Calculated properties

Within hybrid DFT (HSE06), WNb$_{2}$TiC$_{4}$ [R3m] is found to have a formation enthalpy of -0.58 eV per atom.

PtSnS$_{4}$ [C2/m] was studied in PET-MAD-S 1.6 (machine-learned potential) (remark: doubtful: it includes the strain energy of another functional's geometry), where its formation enthalpy equals -0.51 eV per atom.